DFT results

amorphous HfOF2, ligand transfer F* + Hhfac → hfac* + HF, which hands hfac to a top Hf atom (originally bonded to 6 F), cell area 1.39 nm² | r²SCAN+rVV10 (remark: this method missed its lab check on barriers; a higher saddle may lie on the way; one site of one small amorphous model; the barrier may be largely the molecule's release from another site) | activation energy Ea, referenced to the adsorbed state 1.37 eV | transition-state energy relative to the separated reactants -0.48 eV | Ea,rev (from the adsorbed products) 0.30 eV | effective activation energy Ea,eff (largest uphill climb from any state to a later one, desorption included) 1.72 eV
P in place of one Si atom 4.2 Å below the Si-terminated TaSi2(10-12) surface | r²SCAN+rVV10 on rescaled rev-vdW-DF2 geometries (remark: the same calculation in rev-vdW-DF2 missed its lab check on pure metals) | ΔE for host + PH3(g) → host with P in place of one Si + 3/2 H2(g) + Si(s) -0.25 eV
bare (110) face of InP, reaction H2S(g) → SH* + H* (dissociative adsorption; SH goes to the In atom and H to the P atom) at two top atoms that surface each other across a trough (bare In and bare P), simulation cell of area 1.47 nm² | r²SCAN+rVV10 (remark: its k-points omit Γ, so the gap may be too wide) | vacuum-aligned highest occupied eigenvalue of the initial slab -5.61 eV | slab LUMO energy relative to vacuum before the reaction step -3.66 eV
the reaction N(CH3)3* → CH3N(CH2)CH3* + H* on Pt(111) | optB88-vdW//rev-vdW-DF2 (remark: the same calculation in rev-vdW-DF2 missed its lab check) | activation energy (Ea) relative to the adsorbed reactant state 0.78 eV | saddle-point energy with respect to the gaseous reactant -0.70 eV
gas-phase reaction Cu(iPr-amd)2 + H2O → Cu(OH)(iPr-amd) + HiPr-amd, iPr-amd: N,N'-diisopropylacetamidinato | ωB97M-V (remark: not checked against measurements; the saddle lies below the separated products; the reactants first form a complex; the barrier from the reactants' complex may be much higher) | one-step activation enthalpy at 298 K relative to the separated reactants -34.8 kJ mol⁻¹ | ΔG^‡ at 298 K, 1 bar for one step, referenced to isolated reactants 15 kJ mol⁻¹ | ΔG^‡ at 500 K, 1 bar for one step, referenced to isolated reactants 49 kJ mol⁻¹ | ΔG^‡ at 700 K, 1 bar for one step, referenced to isolated reactants 82 kJ mol⁻¹ | ΔS^‡ of the elementary step at 298 K and 1 bar, vs. separated reactants -168 J/(mol K)
low-density amorphous InGaZnO4 (5.53 g/cm³), Zn atom (bonded to 4 O; 3.09 Å from the defect) at an O vacancy holding one H (charge +1; as H on metal; the missing O was bonded to 1 In and 2 Zn; nearest metals Zn at 1.5 Å, Zn at 1.6 Å, In at 2.5 Å, Ga at 2.9 Å and Zn at 3.4 Å) | HSE06 on r²SCAN geometries (remark: such values missed their lab check; a learned potential made the glass; the sign means little, as η is near 1) | C_Q(⁶⁷Zn) -12.7 MHz
bare (111)-oriented iridium surface, Mo atom (in Cl3MoO; bonded to O and 3 Cl, and to 2 Ir of the surface) of reacted MoOCl4 (split into Cl3MoO (on Ir) and Cl (on Ir)), coverage 0.98 × 10¹⁴ cm⁻² | r²SCAN ΔSCF on r²SCAN+rVV10 geometries (remark: not checked against measurements; other products may be lower; less sure for a transition metal in a compound) | Mo 3d5/2 core-level shift relative to Mo bonded to O and 4 Cl in gas-phase MoOCl4, with the work function of the adsorbate-free surface added -5.17 eV | initial-state part of the Mo 3d5/2 shift (relative to Mo bonded to O and 4 Cl in gaseous MoOCl4, after adding the adsorbate-free surface's work function) -1.67 eV | final-state (screening) part of the Mo 3d5/2 shift (relative to Mo bonded to O and 4 Cl in gaseous MoOCl4, after adding the adsorbate-free surface's work function) -3.50 eV
Cu (111), bare, reaction HfI4 → HfI3* + I*, supercell area of 0.88 nm² | r²SCAN+rVV10 | Bader partial charge on the reacting Cu atom in the transition-state structure 0.01 e | Bader partial charge on the reacting Hf atom in the transition-state structure 1.81 e | Bader partial charge on the reacting I atom in the transition-state structure -0.35 e